Simulation summary

C4H5AgN2 (space group P2_1/c) by r²SCAN+rVV10 => effective mass of holes in the b direction 1.7 mₑ, hole effective mass at 19° from the normal to the ab plane 4.0 mₑ, effective hole mass along a direction 19° from the a axis 7.3 mₑ